Simulation summary

Crystal; Symmetry; Case; Method; Remark; Result; experiment
Al₃InN₄; Pm-3m; -; DFT (r2SCAN); -; "shear modulus (Hill average) 176.9 GPa; Young's modulus (Hill average) 427.7 GPa; elastic constant C11 391.5 GPa; elastic constant C12 172.0 GPa; elastic constant C44 243.6 GPa"; -
CuYOS; R3m; -; DFT (PBEsol); doubtful; hole mass (harmonic mean over directions) 0.346 m_e; -
HfTiZr₂O₈; I-42m; -; DFT (PBEsol); -; "lattice constant a 5.010 Å; lattice constant c 10.35 Å; density 6.860 g/cm³; mean distance to the nearest neighbour 1.976 Å"; -
Ba₃SnNb₂O₉; P-3m1; -; DFT (PBEsol); -; formation energy -2.70 eV per atom; -
La₅YO₉; R3; -; DFT (PBE); doubtful; hole mass (harmonic mean over directions) 2.241 m_e; -
SeI₂ (selenium(II) iodide); P4₂/mnm; -; r²SCAN+D3(BJ); -; "lattice constant a 8.046 Å; lattice constant c 3.889 Å; density 4.390 g/cm³; mean distance to the nearest neighbour 2.803 Å"; -
MgCdZnO₃; Cm; +1.5% equibiaxial strain in (001); DFT (r2SCAN); -; "longest distance from Mg to its first shell of neighbours 2.032 Å; strain normal to the (001) plane -1.825 %"; -
Ba₂ZrTiO₆; P4/mmm; +0.8% axial strain in the [001] direction; DFT (PBEsol); -; volume 13.7 Å³ per atom; -
TiTa; Cmmm; -0.8% axial strain in the [100] direction; DFT (PBEsol); -; volume 17.0 Å³ per atom; -
MgCdZn₂O₄; P1; -; DFT (PBE); doubtful: it relaxed to a cell whose proportions differ from the given one's by over 8%; volume 14.0 Å³ per atom; -
InB₃N₄; C2/m; -; DFT (LDA); -; calculated smallest direct gap 0.161 eV; -
K2S3; Cmc21; -; DFT (PBE); -; electron effective mass 0.58 electron masses; -
Co₂GaAl; P4/mmm; -; optB88-vdW; -; lowest optical phonon at the zone centre (negative if imaginary) 173.7 cm⁻¹; -
Sc₂GaAlN₄; Cm; -3% equibiaxial strain in (001); CHGNet 0.3.0 (machine-learned potential); -; "energy relative to the unstrained cell 16.64 meV/atom; mean in-plane stress, positive in tension -8.874 GPa"; -
GaVO₄ (gallium orthovanadate); Cmmm; -; SevenNet-l3i5 (machine-learned potential); -; volume 10.3 Å³ per atom; -
CdMg₅Te₆; C2; -; MACE-MPA-0 (machine-learned potential); -; formation energy -0.74 eV per atom; -
Ti₂Hf₃Nb₂C₇; Imm2; at a pressure of 10 GPa; DFT (PBEsol); -; "longest distance from Ti to its first shell of neighbours 2.217 Å; change in volume -3.334 %"; -
ZrTi₃N₄; R-3m; -; DFT (PBE); -; density of states within about 0.2 eV of the Fermi level 0.412 states/eV per atom; -
SrPbHf₂S₆; Amm2; -; PW91; doubtful: it includes the strain energy of another functional's geometry; formation energy -1.44 eV per atom; -
Pb₂Sn₈Se₅Te₅; Cm; -1.6% equibiaxial strain in (001); hybrid DFT (HSE06); -; calculated smallest direct gap 0.270 eV; -
Al4P3As; P-4m2; +2.25% biaxial strain in the (001) plane, other dimensions held; HSE06@PBE; -; calculated band gap 2.19 eV; -
InAlN₂; R-3m; -; PET-MAD-S 1.6+D3(BJ) (machine-learned potential); -; lowest optical phonon at the zone centre (negative if imaginary) 199.8 cm⁻¹; -
Hf₂ZrSi₃O₁₂; P1; -; HSE03; -; calculated smallest direct gap 6.151 eV; -
LaB6; Pm-3m; -; DFT (r2SCAN); -; "density of states within about 0.2 eV of the Fermi level 0.123 states/eV per atom; shear modulus (Hill average) 137.9 GPa; Young's modulus (Hill average) 329.7 GPa; elastic constant C11 493.4 GPa; elastic constant C12 23.74 GPa; elastic constant C44 95.17 GPa"; Young's modulus 400 GPa, C11 453.3 GPa (single crystal, 300 K, sound velocity), C12 18 GPa (single crystal, 200 K, ultrasonic), C44 90.1 GPa (single crystal, 300 K, sound velocity)